amorphous InGaZnO4 of low density (5.24 g/cm³), O atom (bonded to 2 In, 1 Ga and 1 Zn; 3.29 Å from the defect) at an O vacancy holding one H (charge +1; as H on metal; the missing O was bonded to 1 In, 1 Ga and 1 Zn; nearest metals Zn at 1.9 Å, In at 2.2 Å, Zn at 2.7 Å, Ga at 2.9 Å and In at 3.2 Å)
functional: LAK on r2SCAN geometries
remark: such values missed their lab check; a learned potential made the glass
quadrupole coupling C_Q of ¹⁷O: -2.59 MHz